Simulation summary

| crystal | symmetry | case | theory | remark | result |
|---|---|---|---|---|---|
| CsTlO2 | R-3m | neutral Tl-on-Cs antisite, 28-atom cell, from the pure elements | HSE06 hybrid DFT | doubtful: it includes the strain energy of another functional's geometry | energy of formation 0.9 eV |
| Al2GeTe | I-42d | (110) facet, slab thickness = 10.5 Å | DFT (PBEsol) | - | electron affinity (EA) 4.5 eV |
| TaPd2 | Immm | Na substituting for Ta, 1 in 9 | r2SCAN+SOC | doubtful: it includes the strain energy of another functional's geometry | substitution energy E_sub 2.0 eV |
| InGa5P5As | Cm | neutral phosphorus vacancy (site 1 of 5), 36 atoms per supercell, pure elements as reference | r2SCAN+rVV10 | - | energy of formation 2.0 eV |
| CoNi2AgAl4 | P4/mmm | neutral cobalt vacancy, 32 atoms per supercell, pure elements as reference | r2SCAN meta-GGA | - | energy of formation 0.9 eV |
| GaAl6P4As3 | Imm2 | neutral arsenic-on-phosphorus antisite defect (site 2 of 2), 28-site supercell | optPBE-vdW | - | calculated largest spacing between adjacent energy levels near the Fermi level 1.274 eV; calculated E_LUMO − E_HOMO 1.274 eV |
| Sr6S5Se | C2/m | (010) surface, 19.1 Å film | DFT (PBEsol) | - | electron affinity (EA) 2.2 eV |
| AgPSe | Pnma | (100) surface, 18.4 Å film | HSE06 hybrid DFT | - | work function φ 4.6 eV |